Computed values

TMS-capped α-cristobalite SiO₂(101) (2.4 OTMS/nm², 2.4 OH/nm²), etch step (*O)Si(CH3)3 + HF(g) + HF(g) → (*O)SiF(CH3)2 + CH4(g) + HF(g) (HF replacing CH3, with a second HF as the proton's relay), 1.63 nm² cell by ωB97M-V//r2SCAN+rVV10 (remark: not checked against measurements; a better way to the gas may need less) -> co-desorption energy of the two gaseous products 0.47 eV